Simulation summary

crystal & symmetry & functional & result \\
\hline
Sr$_{3}$Pd$_{4}$Al$_{2}$ & C2/m, monoclinic & r2SCAN meta-GGA & principal EFG component V$_{zz}$ at the Al site 2.96 ×10²¹ V/m²; electric field gradient asymmetry η at the aluminum nucleus 0.23; Al quadrupolar coupling constant C$_{Q}$ (absolute value) 10.5 MHz; max. NQR freq. (Al) 3.12 MHz \\
Ho5Sb3 & P63/mcm & r²SCAN+rVV10 & average QTAIM charge of Ho 1.16 e; average QTAIM charge of Sb -1.94 e \\
YIn4 & Imma & r2SCAN meta-GGA & density of electronic states at ε$_{F}$ 0.34 per eV per atom \\
C$_{16}$H$_{12}$BrNO$_{3}$ & P2$_{1}$, monoclinic & r²SCAN+rVV10 & distance to the convex hull 256 meV/atom; cohesive energy E$_{c}$ 5.20 eV per atom; crystallographic density D$_{x}$ 1.73 g cm⁻³ \\
Ba3O2Cl2 & C2/m & r²SCAN + spin-orbit coupling & valence-band spin splitting 0.00 meV; k-linear spin-splitting coefficient of the valence band 0.00 eV Å; CB spin splitting 0.00 meV; conduction-band spin-splitting coefficient α 0.00 eV Å \\
ordered Cs$_{0.5}$Rb$_{0.5}$I & P4/mmm, tetragonal & r²SCAN+rVV10 & Rb quadrupolar coupling constant C$_{Q}$ (absolute value) 1.42 MHz; max. NQR freq. (Rb) 0.711 MHz; principal EFG component V$_{zz}$ at the I site 0.092 ×10²¹ V/m²; electric field gradient asymmetry η at the iodine nucleus 0.00; I quadrupolar coupling constant C$_{Q}$ (absolute value) 1.53 MHz; max. NQR freq. (I) 0.458 MHz \\
Cs$_{2}$Cu$_{3}$PdF$_{12}$ & R$\bar{3}$m, rhombohedral & r2SCAN meta-GGA & net magnetic moment μ 0.06 μB per atom \\
La$_{3}$PuO$_{8}$ & Cmcm, orthorhombic & r2SCAN meta-GGA & calculated E$_{g}$ 1.90 eV \\